{"compound": "Rh8Al5Ga3", "space_group": "P1", "system": "P1 order with 50% unlike pairs", "method": "r2SCAN+SOC", "remark": "doubtful: it includes the strain energy of another functional's geometry", "enthalpy of formation [eV atom⁻¹]": -0.9}
{"compound": "Na2SnH5F", "space_group": "I4mm", "method": "SevenNet-0 (machine-learned potential)", "remark": "doubtful: it relaxed to a cell whose proportions differ from the given one's by over 8%", "enthalpy of formation [eV atom⁻¹]": -0.4}
{"compound": "Sc2Rh4CdAl", "space_group": "P4/mmm", "method": "hybrid DFT (HSE06)", "enthalpy of formation [eV atom⁻¹]": -1.1}
{"compound": "nickel digermanide", "space_group": "C2/m", "method": "r2SCAN-L", "remark": "doubtful: it includes the strain energy of another functional's geometry", "enthalpy of formation [eV atom⁻¹]": 0.0}
{"compound": "Zn2PSb3", "space_group": "Cmc21", "method": "rSCAN", "remark": "doubtful: it includes the strain energy of another functional's geometry", "enthalpy of formation [eV atom⁻¹]": 0.0}
{"compound": "YVO3", "space_group": "Pm-3m", "method": "DFT (r2SCAN)", "remark": "doubtful", "enthalpy of formation [eV atom⁻¹]": -3.0}
{"compound": "CaCdAs", "space_group": "C2/m", "method": "OFR2", "enthalpy of formation [eV atom⁻¹]": -0.8}
{"compound": "MgSn2Bi2", "space_group": "R-3m", "method": "DFT (PBEsol)", "enthalpy of formation [eV atom⁻¹]": 0.0}
{"compound": "Mn2Ni2Al7", "space_group": "C2/m", "method": "BEEF-vdW", "remark": "doubtful: the cells may be in different spin or electronic states, so their differences needn't come from the stated change", "enthalpy of formation [eV atom⁻¹]": -0.4}
{"compound": "Ag12In3Sn", "space_group": "P4/mmm", "method": "vdW-DF", "enthalpy of formation [eV atom⁻¹]": 0.0}
{"compound": "Li2MgSnTe4", "space_group": "I-4", "method": "hybrid DFT (HSE06)", "enthalpy of formation [eV atom⁻¹]": -0.8}
{"compound": "Ga2AlSb2As", "space_group": "C2221", "method": "DFT (LDA)", "remark": "doubtful: it includes the strain energy of another functional's geometry", "enthalpy of formation [eV atom⁻¹]": -0.2}
{"compound": "Cd2Al", "space_group": "Immm", "method": "SCAN", "remark": "doubtful: it includes the strain energy of another functional's geometry", "enthalpy of formation [eV atom⁻¹]": 0.1}
{"compound": "TiSn2O6", "space_group": "P-31m", "system": "P-31m chemical order, 33% hetero-pairs", "method": "MACE-MPA-0 (machine-learned potential)", "enthalpy of formation [eV atom⁻¹]": -2.2}
{"compound": "Zn2SiAs3", "space_group": "Cm", "method": "MACE-MPA-0 (machine-learned potential)", "enthalpy of formation [eV atom⁻¹]": -0.1}
{"compound": "C12H14N2O2S4", "space_group": "P21/c", "method": "TM", "remark": "doubtful: it includes the strain energy of another functional's geometry", "enthalpy of formation [eV atom⁻¹]": -0.2}
{"compound": "monoclinic hafnium oxide", "observed": "formation enthalpy = -1113 kJ/mol, or -3.845 eV/atom (monoclinic, 298 K)", "method": "DFT (r2SCAN)", "enthalpy of formation [eV atom⁻¹]": -3.9}
{"compound": "Mg4ZnCdO6", "space_group": "C2", "method": "DFT (PBEsol)", "enthalpy of formation [eV atom⁻¹]": -2.3}
{"compound": "Ti2CoAl5", "space_group": "P4/mmm", "method": "DFT (PBEsol)", "enthalpy of formation [eV atom⁻¹]": -0.4}
{"compound": "Mn5In", "space_group": "Cmmm", "method": "PET-OMat-S (machine-learned potential)", "enthalpy of formation [eV atom⁻¹]": 0.2}
{"compound": "SrScS2", "space_group": "R-3m", "method": "SCAN", "enthalpy of formation [eV atom⁻¹]": -2.2}
{"compound": "LaFeNb2O7Br", "space_group": "P4/mmm", "method": "DFT (r2SCAN)", "enthalpy of formation [eV atom⁻¹]": -2.8}
{"compound": "FeTe3", "space_group": "P21/m", "method": "rev-vdW-DF2", "enthalpy of formation [eV atom⁻¹]": 0.0}
{"compound": "Pd3Al", "space_group": "I4/mmm", "method": "DFT (PBEsol)", "enthalpy of formation [eV atom⁻¹]": -0.6}